WC gives the (0001) GaAs surface [R-3m] (6.7 Å thick film) an ionization potential of 4.65 eV. In experiments on GaAs (F-43m), the ionisation energy is 5.4 eV (clean surface prepared in UHV, approximate). GGA-PBEsol predicts that the (010) SnGeSi4 surface [Imm2] (H-passivated thin film, t = 12.0 Å) has an ionization potential of 4.13 eV. PBE+D3(BJ) predicts that a sheet of Sb4Se3Te3 [Pmn21] (thickness 1 layer) has an ionization potential of 4.45 eV. GGA-PBEsol predicts that the (11-20) AlB4As5 surface [R3m] (3.5 Å thick film) has an ionization potential of 5.50 eV. GGA-PBEsol gives the (001) rutile GeO2 surface [P42/mnm] (4.4 Å thick film) an ionization potential of 6.95 eV. GGA-PBEsol predicts that the (11-20) Cd2PCl surface [P3m1] (8.6 Å thick film) has an ionization potential of 5.34 eV. HSE06@PBE gives a sheet of Sn2S3Se [Pmc21] (2L) (remark: doubtful) an ionization potential of 6.95 eV. r²SCAN predicts that a (10-10) film of BaCl2 (t ≈ 14 Å, outermost Cl atoms replaced with I) has an ionization potential of 6.67 eV. GGA-PBEsol predicts that the (100) surface of CoAuAs2S2 [P21] (5.9 Å film) has an ionization potential of 4.64 eV. GGA-PBE gives the (11-20) SnSiC2 surface [P63mc] (8.4 Å thick film) an ionization potential of 4.73 eV. PBE+D3(BJ) gives a sheet of GaTe [R3m] (3L) (remark: doubtful) an ionization potential of 4.71 eV. Experiment gives GaTe (C2/m) an ionisation energy of 4.95 eV. GGA-PBE predicts that the (11-20) surface of ScAlO3 [R3c] (10.1 Å film) has an ionization potential of 6.71 eV. RPBE gives the (11-20) HgZnSe2 surface [P3m1] (4.1 Å thick film) an ionization potential of 5.65 eV. GGA-PBEsol predicts that the (001) SiS2 surface [Pa-3] (8.5 Å thick film) (remark: doubtful: the cells may differ in a second way, such as a distortion that only some of them made, so their differences needn't come from the stated change) has an ionization potential of 5.10 eV. DFT-LDA gives a sheet of Ge2TeS an ionization potential of 4.39 eV. AM05 gives the (11-20) RbLaO2 surface [R-3m] (3.8 Å thick film) an ionization potential of 3.02 eV. HSE06@PBE gives a sheet of BN [Fmm2] (thickness 1 layer) an ionization potential of 6.64 eV. HSEsol gives the (010) Al3As2Sb surface [Imm2] (6.2 Å thick film) an ionization potential of 5.18 eV. DFT-LDA predicts that the (010) Cs2KRbS6 surface [Cm] (15.3 Å thick film) has an ionization potential of 4.65 eV. HSE06@PBE predicts that the (10-10) 2H-GaP surface (6.6 Å thick film) has an ionization potential of 5.73 eV. As measured, GaP (F-43m) has an ionisation energy of 5.83 eV (photothreshold). GGA-PBEsol gives the (10-11) SrAl2Si2 surface [P-3m1] (6.5 Å thick film) an ionization potential of 4.16 eV. HSE gives a sheet of BiSbSe3 [R3m] (2 layers) (remark: doubtful) an ionization potential of 5.67 eV. GGA-PBEsol predicts that the (11-20) SiSn surface [P3m1] (H-passivated thin film, t = 8.5 Å) has an ionization potential of 4.59 eV. DFT-LDA predicts that the (100) surface of TiO2(B) [C2/m] (5.8 Å thick film) has an ionization potential of 8.28 eV. As measured, TiO2 (anatase, I41/amd) has an ionisation energy of 7.3 eV (valence band maximum relative to vacuum).